Calculated properties

Formula  Symmetry  Case  Method  Remark  Surface energy γ [J m-2]
Li6BiTaO8  P2  (010) surface  DFT-r2SCAN  -  0.88
GdAg4Ir3(SO4)8  No. 12  (001) face  DFT-r2SCAN  may be polar  0.60
TaReO6  Pc  (11-1) surface  DFT-r2SCAN  -  0.49
Ca3Al2Hf2SiO12  No. 142  (100) face  DFT-r2SCAN  may be polar  1.79
Cu2GaAlTe4  No. 31  (010) face  DFT-r2SCAN  -  0.19
Co17Ni12  No. 217  (211) face  DFT-r2SCAN  -  2.38
LiCaAlN2  No. 14  (11-1) face  DFT-r2SCAN  -  1.27
Hf4Ir2Pd2Sn2SbAs  No. 160  (10-17) face  DFT-r2SCAN  may be polar  1.90
CsCuS4  No. 19  (012) face  DFT-r2SCAN  perhaps lowered by a distortion  0.23
NbTcOsAl  No. 216  (210) face  DFT-r2SCAN  -  2.91
ScPtGe  No. 62  (100) face  DFT-r2SCAN  -  1.51
CsTa9W4GaBi4  Pmma  (001) surface  DFT-r2SCAN  -  0.19